We ran r²SCAN+rVV10 on La2SnTe (24-1) (C2/c) and found that its surface formation energy is 0.68 J/m2.